DFT results

We ran DFT-r2SCAN on the 36 In atoms in amorphous indium zinc oxide with an atomic In:Zn ratio of 1:1 (defect-free, melt-quenched sample 3) (remark: not checked against measurements; a learned potential made the glass) and found that its mean In 1s core-level binding-energy shift in the initial-state approximation for the 15 sites bonded to 5 O, with respect to the mean of all In sites is 0.12 eV and its mean In 1s core-level binding-energy shift in the initial-state approximation for the 21 sites bonded to 6 O, with respect to the mean of all In sites is -0.09 eV.

When the gas-phase dissociation Ru(OMe) → Ru + OCH3 is calculated with CCSD(T)//ωB97X-D3(BJ) (remark: not checked against measurements; an atom's spin-orbit lowering may be too small), the BDE at 0 K is 2.79 eV.

We ran r²SCAN+rVV10 on an MFM capacitor at V = 0 (film: Pca21 Hf₀.₅Zr₀.₅O₂ (001), both electrodes: Mo (110)) (8 cation planes thick, ordered alloy, bcc Mo strained to fit the film, abrupt single-domain model, polarization counted from cubic fluorite, with 1/6 O removed for each outermost cation at its top interface, polarized toward the top interface, planes counted from the interface that the polarization points away from) (remark: not checked against measurements) and found that its PDOS of cation plane 1 at the Fermi level is 0.096 per eV per cation, its PDOS of cation plane 2 at the Fermi level is 0.0058 per eV per cation, its PDOS of cation plane 3 at the Fermi level is 0.00030 per eV per cation, its PDOS of cation plane 4 at the Fermi level is 2.7e-05 per eV per cation, its PDOS of cation plane 5 at the Fermi level is 6e-05 per eV per cation and its PDOS of cation plane 6 at the Fermi level is 0.00073 per eV per cation.

We ran r²SCAN+rVV10 on the reaction F* + H* → HF(g) (recombinative desorption) at the two atoms of one dimer (Si-F and Ge-H) on otherwise clean Si(001)-2×1 (2.36 nm² cell) and found that its change in outward dipole moment per cell from the initial surface to the transition state is 0.12 e Å, its Hirshfeld charge on the reacting Si atom in the transition state is 0.13 e, its Hirshfeld charge on the reacting Ge atom in the transition state is -0.08 e, its Hirshfeld charge on the reacting F atom in the transition state is -0.09 e, its Hirshfeld charge on the reacting H atom in the transition state is 0.10 e and its change in outward dipole moment per cell from the pre-reaction to the post-reaction surface (any gaseous product removed) is 0.06 e Å.

We ran r²SCAN+rVV10 on the reaction Br* + H* → HBr(g) (recombinative desorption) at two neighbouring rebonded atoms at a step's foot (Si-Br and Si-H) on otherwise Cl-covered Si(001)-(2×1) with SB steps (rebonded) (4.73 nm² slab cell) (remark: not checked against measurements) and found that its ΔE_rxn (separated products) is 3.21 eV, its reaction energy with products still adsorbed is 2.87 eV and its energy needed to release the adsorbed product into the gas phase is 0.34 eV.

When Na interstitial in a-Ta₃N₅ (in charge state +1, mean value across supercells) is calculated with DD-PBE0 on r²SCAN geometries (remark: not checked against measurements; a learned potential made the glass), the overall barrier to travel 10 Å from the most stable position is 3.91 eV.

We ran RPBE on orthorhombic MgNiGe (Pnma) (remark: not checked against measurements) and found that its EPC constant λ is 0.345, its transport electron-phonon coupling constant λtr along a is 0.346, its transport e-ph coupling strength in the b direction, λtr,b is 0.356, its λtr along the c axis is 0.308 and its logarithmic mean phonon energy, ω_log is 13.1 meV.

When gaseous CoF2 (name: cobalt difluoride) is calculated with binary-encounter-Bethe (BEB) theory on Hartree-Fock orbitals with an ωB97M-V threshold (remark: not checked against measurements; Hartree-Fock's electronic state may differ from DFT's), the electron-impact total ionization cross section (TICS) at 100 eV is 4.91 Å², the electron-impact total ionization cross section (TICS) at 200 eV is 4.74 Å², the electron-impact total ionization cross section (TICS) at 500 eV is 3.34 Å² and the electron-impact total ionization cross section (TICS) at 1000 eV is 2.19 Å².

We ran RPBE on orthorhombic CaAg (Cmcm) (remark: not checked against measurements) and found that its Sharvin conductance per unit area through the (111) plane is 0.533 ×10¹⁵ S/m² and its ⟨G/A⟩ in the ballistic limit, averaged over all plane normals is 0.514 ×10¹⁵ S/m².

When aqueous-phase scission of the indium–nitrogen bond in In(OH)F(H₂O)-NHIn(OH)₂(H₂O) (a molecular model for InN) by the F⁻ ion (explicit solvation by 3 further H2O, 1 mol dm⁻³ etchant, mechanism in which the metal first coordinates the new ligand) is calculated with ωB97M-V/SMD//B3LYP-D4 (remark: this method missed its lab check; the metal has fewer neighbors than in many solids, so may react far more easily than its film; the metal may hold too few waters; ωB97M-V's barriers on metals are below measured ones; forms with a further bridge, which can be much lower, were left out), the Gibbs free energy barrier at 25 °C (largest rise from the reactants or any preceding minimum) is 65.1 kJ/mol and the lg(k/s⁻¹) per bond from Eyring theory at 25 °C and c(etchant) = 1 mol/L is 1.4.

When one Nb atom on free-standing monolayer 1H-MoS2 with two neighbouring empty S columns is calculated with r²SCAN+rVV10 (remark: this method missed its lab check; a lower state that displaces an atom of the sheet isn't counted), the depth of the deepest binding site below the free-atom energy (positive if bound) is 6.34 eV, the most favourable site energy per Nb atom relative to bulk Nb is 0.43 eV and the energy of the lowest-energy site referenced to the adatom on the pristine sheet is -3.68 eV.

When the etch step Br2(g) → Br (on 1 Al) + Br (on 1 O) (Br2 breaking its Br-Br bond) on clean α-Al₂O₃(0001) surface (periodic slab with a lateral area of 1.37 nm²) is calculated with HSE06-D3(BJ)//r²SCAN+rVV10 (remark: not checked against measurements), the E_ads of the reactant (negative if bound) is -0.74 eV and the E_rxn (product minus isolated reactants) is -0.70 eV.

When the gas-phase dissociative electron attachment e⁻ + O2 → O⁻ + O (parent molecule: oxygen) is calculated with r²SCAN-D4//ωB97X-D3(BJ) (remark: not checked against measurements), the thermochemical reaction threshold ΔE(0 K) is 4.01 eV.

When the La_{Si} defect in tetragonal HfSiO₄ (I4₁/amd) is calculated with DFT-HSE06 (remark: a charge may not be stable; not checked against measurements), the zero-phonon transition energy for electron capture by the q = 0 defect is 5.00 eV, the Franck-Condon shift dFC for capture of an electron by a center of charge 0 is 1.50 eV, the mean energy of the phonons coupled to electron capture by a center of charge 0 is 88 meV, the lower-bound Huang-Rhys factor for capture of an electron by the defect with charge 0 is 17.0, the classical activation energy for non-radiative electron capture by a centre of charge 0 is 2.04 eV and the emission maximum assuming radiative electron capture by a center of charge 0 is 3.50 eV.

When CH₃* dissociation to CH₂* + H* over ε-TaN(101̄1) with N termination is calculated with rev-vdW-DF2, the d(C–H) at the transition state for the bond being cleaved is 1.47 angstrom, the TS imaginary mode frequency with a frozen slab (absolute value) is 1105 1/cm, the Bader charge on the adsorbate in the transition state (net) is -0.83 e and the E_ZPE(TS) − E_ZPE(IS) is -0.10 eV.

When lanthanum-doped Hf₀.₅Zr₀.₅O₂ in the polar Pca2_1 phase, La on 12.5% of cation sites with compensating V_O on 3.12% of O sites (fully relaxed, single Hf₁₄Zr₁₄La₄O₆₂ SQS) is calculated with r²SCAN+rVV10 (remark: not checked against measurements), the calculated bandgap energy (counting any defect levels) is 4.24 eV.